First-principles data

We ran rev-vdW-DF2 on AlBN2 [Pm] (+1.2% biaxial strain in the (001) plane) and found that its first-shell B bond distance (max.) is 1.376 angstrom and its (001) out-of-plane strain is -0.647 %.
We ran PBE on FeCoB$_2$ [#11] ([100] axis strained uniaxially by +3%) and found that its first-shell B bond distance (max.) is 1.811 angstrom and its average strain perpendicular to the loading direction is -0.968 %.